Computed values

| compound | case | theory | remark | result |
|---|---|---|---|---|
| indium zinc oxide (amorphous, 1 In per 1 Zn) | 12 O atoms (those within 4 Å of the defect) at interstitial H (charge -1; as H on metal; nearest metals In at 1.9 Å, Zn at 2.0 Å, In at 2.2 Å, In at 3.0 Å and In at 3.4 Å) | r²SCAN | not checked against measurements; a learned potential made the glass; usually not the lowest form at this charge; includes a lasting rearrangement of the glass; without the cell's charged background, about 0.2 eV higher per unit of positive charge | mean initial-state O 1s binding-energy shift (relative to the same atoms without the defect) -0.13 eV |
| amorphous Ga2O3 (a-Ga2O3) | 16 non-hydroxyl O atoms (those within 4 Å of the defect) at interstitial H (charge +1; as a hydroxyl; nearest metals Ga at 2.4 Å, Ga at 2.5 Å, Ga at 2.7 Å, Ga at 3.0 Å and Ga at 3.5 Å) | r²SCAN | not checked against measurements; a learned potential made the glass; includes a lasting rearrangement of the glass; without the cell's charged background, about 0.2 eV higher per unit of positive charge | mean initial-state O 1s binding-energy shift (relative to the same atoms without the defect) -0.01 eV |
| amorphous In2O3 | 10 non-hydroxyl O atoms (those within 4 Å of the defect) at interstitial H (charge +1; as a hydroxyl; nearest metals In at 2.5 Å, In at 2.6 Å, In at 2.7 Å, In at 2.8 Å and In at 3.0 Å) | r²SCAN | not checked against measurements; a learned potential made the glass; without the cell's charged background, about 0.2 eV higher per unit of positive charge | mean initial-state O 1s binding-energy shift (relative to the same atoms without the defect) 0.08 eV |
| a-InGaZnO (In:Ga:Zn = 3:2:1) | 10 O atoms (those within 4 Å of the defect) at an O vacancy (charge +2; the missing O was bonded to 1 In and 2 Ga; nearest metals Ga at 1.7 Å, In at 2.3 Å, Ga at 2.9 Å, Ga at 3.0 Å and In at 3.5 Å) | r²SCAN | not checked against measurements; a learned potential made the glass; without the cell's charged background, about 0.2 eV higher per unit of positive charge | mean initial-state O 1s binding-energy shift (relative to the same atoms without the defect) 0.10 eV |
| a-InGaZnO (In:Ga:Zn = 5:1:6) | 90 O atoms, melt-quench model no. 7, without defects | r²SCAN | not checked against measurements; a learned potential made the glass | mean initial-state O 1s binding-energy shift (of the 17 bonded to 3 In and 1 Zn, relative to the mean of all) -0.01 eV; mean initial-state O 1s binding-energy shift (of the 3 bonded to 1 In, 1 Ga and 1 Zn, relative to the mean of all) -0.27 eV; mean initial-state O 1s binding-energy shift (of the 3 bonded to 1 In, 1 Ga and 2 Zn, relative to the mean of all) 0.23 eV; mean initial-state O 1s binding-energy shift (of the 16 bonded to 1 In and 3 Zn, relative to the mean of all) 0.04 eV |
| indium gallium oxide (amorphous, 1 In per 2 Ga) | 11 O atoms (those within 4 Å of the defect) at interstitial H (charge -1; as H on metal; nearest metals In at 1.8 Å, Ga at 2.3 Å, Ga at 2.5 Å, In at 3.0 Å and In at 3.1 Å) | r²SCAN | not checked against measurements; a learned potential made the glass; usually not the lowest form at this charge; without the cell's charged background, about 0.2 eV higher per unit of positive charge | mean initial-state O 1s binding-energy shift (relative to the same atoms without the defect) -0.20 eV |
| amorphous Ga-Zn oxide (Ga:Zn = 1:2) | 10 non-hydroxyl O atoms (those within 4 Å of the defect) at interstitial H (charge +1; as a hydroxyl; nearest metals Zn at 2.3 Å, Zn at 2.4 Å, Ga at 2.5 Å, Zn at 2.8 Å and Zn at 3.0 Å) | r²SCAN | not checked against measurements; a learned potential made the glass; without the cell's charged background, about 0.2 eV higher per unit of positive charge | mean initial-state O 1s binding-energy shift (relative to the same atoms without the defect) -0.03 eV |
| a-InGaZnO (In:Ga:Zn = 1:4:1) | 13 O atoms (those within 4 Å of the defect) at an O vacancy (charge +2; the missing O was bonded to 1 In, 2 Ga and 1 Zn; nearest metals In at 2.4 Å, Ga at 2.5 Å, Zn at 2.7 Å, Ga at 2.8 Å and Zn at 3.2 Å) | r²SCAN | not checked against measurements; a learned potential made the glass; includes a lasting rearrangement of the glass; without the cell's charged background, about 0.2 eV higher per unit of positive charge | mean initial-state O 1s binding-energy shift (relative to the same atoms without the defect) -0.04 eV |
| indium gallium oxide (amorphous, 1 In per 1 Ga) | 12 non-hydroxyl O atoms (those within 4 Å of the defect) at interstitial H (charge -1; as a hydroxyl; nearest metals Ga at 2.3 Å, Ga at 2.6 Å, In at 2.6 Å, Ga at 2.7 Å and In at 2.7 Å) | r²SCAN | not checked against measurements; a learned potential made the glass; metals trap two of the electrons, and in HSE06 such forms are almost never as stable as charge +1; includes a lasting rearrangement of the glass; without the cell's charged background, about 0.2 eV higher per unit of positive charge | mean initial-state O 1s binding-energy shift (relative to the same atoms without the defect) -0.03 eV |
| a-InGaZnO (In:Ga:Zn = 2:3:1) | 13 O atoms (those within 4 Å of the defect) at an O vacancy (charge 0; the missing O was bonded to 1 In, 2 Ga and 1 Zn; nearest metals In at 1.6 Å, Ga at 1.7 Å, Ga at 2.3 Å, Zn at 2.8 Å and Ga at 3.4 Å) | r²SCAN | not checked against measurements; a learned potential made the glass | mean initial-state O 1s binding-energy shift (relative to the same atoms without the defect) -0.01 eV |
| indium zinc oxide (amorphous, 2 In per 1 Zn) | 11 non-hydroxyl O atoms (those within 4 Å of the defect) at interstitial H (charge -1; as a hydroxyl; nearest metals In at 2.4 Å, In at 2.6 Å, Zn at 2.7 Å, Zn at 2.7 Å and In at 2.8 Å) | r²SCAN | not checked against measurements; a learned potential made the glass; it may ionize in a larger cell; metals trap two of the electrons, and in HSE06 such forms are almost never as stable as charge +1; without the cell's charged background, about 0.2 eV higher per unit of positive charge | mean initial-state O 1s binding-energy shift (relative to the same atoms without the defect) 0.00 eV |
| a-InGaZnO (In:Ga:Zn = 4:1:1) | 12 O atoms (those within 4 Å of the defect) at interstitial H (charge -1; as H on metal; nearest metals Zn at 1.8 Å, In at 1.8 Å, Zn at 3.2 Å, Ga at 3.4 Å and Ga at 3.7 Å) | r²SCAN | not checked against measurements; a learned potential made the glass; usually not the lowest form at this charge; includes a lasting rearrangement of the glass; without the cell's charged background, about 0.2 eV higher per unit of positive charge | mean initial-state O 1s binding-energy shift (relative to the same atoms without the defect) 0.06 eV |
| gallium zinc oxide (amorphous, 2 Ga per 1 Zn) | 14 non-hydroxyl O atoms (those within 4 Å of the defect) at interstitial H (charge -1; as a hydroxyl; nearest metals Zn at 2.3 Å, Ga at 2.4 Å, Ga at 2.5 Å, Zn at 2.6 Å and Ga at 3.3 Å) | r²SCAN | not checked against measurements; a learned potential made the glass; it may ionize in a larger cell; metals trap two of the electrons; without the cell's charged background, about 0.2 eV higher per unit of positive charge | mean initial-state O 1s binding-energy shift (relative to the same atoms without the defect) -0.10 eV |
| gallium zinc oxide (amorphous, 1 Ga per 5 Zn) | 18 O atoms (those within 4 Å of the defect) at an O vacancy with one H 2.3 Å away (charge -1; as H on metal; the missing O was bonded to 2 Ga and 1 Zn; the metals nearest to the vacant site are Ga at 1.6 Å, Ga at 1.8 Å, Zn at 2.5 Å, Zn at 2.9 Å and Zn at 3.3 Å) | r²SCAN | not checked against measurements; a learned potential made the glass; metals trap two of the electrons, and in HSE06 such forms are almost never as stable as charge +1; without the cell's charged background, about 0.2 eV higher per unit of positive charge | mean initial-state O 1s binding-energy shift (relative to the same atoms without the defect) -0.10 eV |
| a-InGaZnO (In:Ga:Zn = 2:1:3) | 13 O atoms (those within 4 Å of the defect) at an O vacancy (charge 0; the missing O was bonded to 1 In and 3 Zn; nearest metals In at 1.4 Å, Zn at 1.9 Å, Zn at 2.0 Å, Zn at 2.2 Å and Zn at 3.2 Å) | r²SCAN | not checked against measurements; a learned potential made the glass | mean initial-state O 1s binding-energy shift (relative to the same atoms without the defect) 0.00 eV |
| gallium zinc oxide (amorphous, 5 Ga per 1 Zn) | 14 non-hydroxyl O atoms (those within 4 Å of the defect) at interstitial H (charge -1; as a hydroxyl; nearest metals Zn at 2.5 Å, Ga at 2.5 Å, Ga at 2.6 Å, Ga at 2.6 Å and Ga at 2.8 Å) | r²SCAN | not checked against measurements; a learned potential made the glass; metals trap two of the electrons; without the cell's charged background, about 0.2 eV higher per unit of positive charge | mean initial-state O 1s binding-energy shift (relative to the same atoms without the defect) -0.11 eV |
| a-InGaZnO (In:Ga:Zn = 2:1:2) | 12 O atoms (those within 4 Å of the defect) at an O vacancy holding one H (charge +1; as H on metal; the missing O was bonded to 2 In and 1 Zn; nearest metals In at 2.0 Å, Zn at 2.1 Å, In at 2.1 Å, Zn at 2.9 Å and Ga at 3.6 Å) | r²SCAN | not checked against measurements; a learned potential made the glass; without the cell's charged background, about 0.2 eV higher per unit of positive charge | mean initial-state O 1s binding-energy shift (relative to the same atoms without the defect) 0.22 eV |
| indium gallium oxide (amorphous, 2 In per 1 Ga) | 14 O atoms (those within 4 Å of the defect) at an O vacancy holding one H (charge +1; as H on metal; the missing O was bonded to 2 In and 1 Ga; nearest metals In at 1.9 Å, Ga at 2.0 Å, In at 2.5 Å, In at 3.4 Å and In at 3.4 Å) | r²SCAN | not checked against measurements; a learned potential made the glass; without the cell's charged background, about 0.2 eV higher per unit of positive charge | mean initial-state O 1s binding-energy shift (relative to the same atoms without the defect) 0.15 eV |
| amorphous In-Ga-Zn oxide (In:Ga:Zn = 10:1:1) | 15 O atoms (those within 4 Å of the defect) at an O vacancy with one H 2.3 Å away (charge -1; as H on metal; the missing O was bonded to 3 In; the metals nearest to the vacant site are In at 1.5 Å, In at 1.9 Å, In at 2.3 Å, In at 3.1 Å and In at 3.5 Å) | r²SCAN | not checked against measurements; a learned potential made the glass; it may ionize in a larger cell; metals trap two of the electrons, and in HSE06 such forms are almost never as stable as charge +1; without the cell's charged background, about 0.2 eV higher per unit of positive charge | mean initial-state O 1s binding-energy shift (relative to the same atoms without the defect) -0.09 eV |
| gallium zinc oxide (amorphous, 1 Ga per 1 Zn) | 13 O atoms (those within 4 Å of the defect) at interstitial H (charge -1; as H on metal; nearest metals Zn at 1.7 Å, Zn at 1.7 Å, Ga at 3.1 Å, Ga at 3.2 Å and Ga at 3.4 Å) | r²SCAN | not checked against measurements; a learned potential made the glass; usually not the lowest form at this charge; without the cell's charged background, about 0.2 eV higher per unit of positive charge | mean initial-state O 1s binding-energy shift (relative to the same atoms without the defect) -0.21 eV |
| a-InGaZnO (In:Ga:Zn = 1:3:2) | 11 non-hydroxyl O atoms (those within 4 Å of the defect) at interstitial H (charge -1; as a hydroxyl; nearest metals Zn at 2.7 Å, Ga at 2.7 Å, Ga at 2.9 Å, In at 2.9 Å and Ga at 3.2 Å) | r²SCAN | not checked against measurements; a learned potential made the glass; metals trap two of the electrons, and in HSE06 such forms are almost never as stable as charge +1; without the cell's charged background, about 0.2 eV higher per unit of positive charge | mean initial-state O 1s binding-energy shift (relative to the same atoms without the defect) -0.02 eV |
| amorphous In-Zn oxide (In:Zn = 5:1) | 12 O atoms (those within 4 Å of the defect) at interstitial H (charge -1; as H on metal; nearest metals In at 1.8 Å, In at 2.1 Å, In at 2.8 Å, In at 3.1 Å and In at 3.2 Å) | r²SCAN | not checked against measurements; a learned potential made the glass; usually not the lowest form at this charge; without the cell's charged background, about 0.2 eV higher per unit of positive charge | mean initial-state O 1s binding-energy shift (relative to the same atoms without the defect) -0.15 eV |